According to PET-OMat-S (machine-learned potential), cubic rubidium lead trichloride (at 2 GPa) has a volume of 34.4 Å³/atom. At the DFT-PBE level, Mo1 N1 Ti1 (space group Fdd2) shows a volume of 12.2 Å³/atom.